First-principles data

DFT (r2SCAN) predicts that Mg3MoO6 in R-3 has an rms vibrational amplitude of magnesium in the c direction at 298 K of 0.081 angstrom, a r.m.s. amplitude of thermal vibration of Mg transverse to the c-axis at T = 298 K of 0.080 angstrom, an rms vibrational amplitude of molybdenum in the c direction at 298 K of 0.067 angstrom, a r.m.s. amplitude of thermal vibration of Mo transverse to the c-axis at T = 298 K of 0.064 angstrom, an rms vibrational amplitude of oxygen in the c direction at 298 K of 0.082 angstrom and a r.m.s. amplitude of thermal vibration of O transverse to the c-axis at T = 298 K of 0.079 angstrom.